DFT results

Ba12Mg3Ir2 (Immm)
functional: r2SCAN
volume: 45.5 Å3/atom

titanium iron nickel germanide Ti₃Fe₂NiGe₃ (#38)
functional: r2SCAN
formation energy per atom: -0.56 eV per atom

cerium iridium platinum silicide CeIr₄PtSi₂ (#71)
functional: r2SCAN
formation energy per atom: -0.81 eV per atom

rubidium strontium bromide RbSrBr₃ (#63)
functional: optB86b-vdW
magnetic moment per atom: 0.00 μB/atom

thallium copper iron oxide Tl₄Cu₂Fe₄O₉ (#2)
functional: r2SCAN+rVV10
maximum local magnetic moment: 3.52 Bohr magnetons
net magnetization: 0.00 T
energy change from FM to the most stable non-FM ordering: -391 meV per magnetic atom

intermetallic BaMg₂CdIn (#107)
functional: r2SCAN
density: 4.62 g/cc
atomisation energy per atom: 2.11 eV per atom
D(EF): 0.62 per eV per atom

Ba2VSeS4 (P-1)
functional: r2SCAN+rVV10
volume: 27.1 Å3/atom

Li2SiF6 (P42/m)
functional: r2SCAN
magnetic moment per atom: 0.00 μB/atom

vanadium(III) phosphate (#152)
functional: r2SCAN+U
magnetic moment per atom: 0.33 μB/atom

vanadium(III) oxyfluoride (#14)
functional: r2SCAN+U fit to orders, mean field
mean-field Curie temperature from energy mapping: 317 K

silver ruthenium fluoride AgRuF₈ (#5)
functional: PBE
density: 3.54 g/cc
E_hull (compound itself excluded from the hull): 73 meV atom⁻¹
atomisation energy per atom: 3.26 eV per atom

potassium nickel arsenide K₂NiAs₂ (#63)
functional: PBE0
magnetic moment per atom: 0.00 μB/atom

cadmium zinc iodide CdZnI₄ (#6)
functional: r2SCAN+rVV10
volume: 35.7 Å3/atom

Cu3Be7B2 (R3m)
functional: PBE
formation energy per atom: 0.02 eV per atom

NdSbTe (#129)
functional: r2SCAN+rVV10
formation energy per atom: -1.38 eV per atom

Sr2GeO4 (P21/m)
functional: PBE
calculated minimum vertical gap between the valence and conduction bands: 3.21 eV

lithium barium indium arsenide LiBaInAs₂ (#119)
functional: HSEsol
volume: 24.3 Å3/atom

yttrium oxybromide (#166)
functional: rev-vdW-DF2
magnetic moment per atom: 0.00 μB/atom

vacancy-ordered double perovskite Rb2ZrCl6 (Fm-3m)
functional: PBE
magnetic moment per atom: 0.00 μB/atom

cobalt iron chromium oxide CoFeCrO₄ (#74)
functional: r2SCAN+U
volume: 10.6 Å3/atom

LaMnGe (P4/nmm)
functional: PBE
magnetic moment per atom: 0.00 μB/atom

rubidium ferrite (#182)
functional: r2SCAN+U
magnetic moment per atom: 0.00 μB/atom

holmium iridium copper silicide Ho₃Ir₂Cu₄Si₆ (#139)
functional: r2SCAN
remark: 4f moments left out
magnetic moment per atom: 0.00 μB/atom

uranium rhenium silicide URe₂Si₂ (#139)
functional: r2SCAN
remark: the magnetic order is undecided
magnetic moment per atom: 0.44 μB/atom